First-principles data

HfRhGa in P-62m, dilute Al solute | r²SCAN (remark: it replaces Ga; with a chemical potential of -0.73 eV for the replaced atom) | dissolution energy from the elemental solute -0.82 eV
CdIn$_{4}$As$_{4}$Se in R3m, #160, H interstitial, in the growth limit that most favours this defect | r²SCAN+rVV10 with HSE06 band edges | defect formation energy at mid-gap 1.24 eV
monoclinic UH8C14O6(100) in C2/m, O termination above 4 H | r²SCAN+rVV10 | computed band gap at the surface 1.66 eV
Ca$_{5}$Si$_{2}$N$_{6}$ in C2/m, #12, substitutional Li impurity at the Ca site, Wyckoff site 4h, x = 0, y = 0.24, z = 0.5 | HSE (remark: further charges may be stable) | acceptor level (0/−) above E$_{v}$ 0.31 eV | acceptor level (0/−) below E$_{c}$ 3.41 eV